Computed values

r²SCAN run on orthorhombic trilead tetraoxide (Pb3O4) in No. 55, Ni dopant on a Pb site (site 1 of 2), substituted fraction x = 1/12 finished: lattice constant a = 6.914 Å, lattice constant b = 9.776 Å, lattice constant c = 3.360 Å, mean distance from the doped site to its 6 nearest neighbours = 1.937 Å, change in volume per atom = -4.847 %
r²SCAN+D3(BJ) run on ZrPt2Se6 in P-3m1, Ta substituting for Zr, 1 in 4 finished: lattice constant a = 3.711 Å, lattice constant c = 16.90 Å, mean distance from the doped site to its 6 nearest neighbours = 2.610 Å, change in volume per atom = -0.389 %